r2SCAN run on OsAl [Pm-3m], pair made of C in an interstitial position and an Os monovacancy (C(i)–V(Os)) (remark: not checked against measurements) finished: relative formation energy of C (most stable site = 0) under extreme Os-rich conditions, at which a native defect forms at no energy cost = 1.74 eV, relative formation energy of C (most stable site = 0) under extreme Al-rich conditions, at which a native defect forms at no energy cost = 0.78 eV, formation energy above that of the most favorable C site, for chemical potentials at the middle of their allowed range = 1.26 eV